Calculated properties

[r2SCAN+rVV10] pristine (0001) facet of β-phase Si3N4, surface Si atom (bonded to 3 N, and to O of the adsorbate; 0.1 Å below the adsorbate-free surface's top heavy atom) beside reacted MeOH (split into CH3O (on Si) and H (on N)), areal coverage of 0.67 per square nanometer (remark: the surface is metastable, as it has a lower form; other products may be lower): shortest bond length Si-N = 1.71 Å, longest bond length Si-N = 1.80 Å, bond length Si-O (to the adsorbate) = 1.60 Å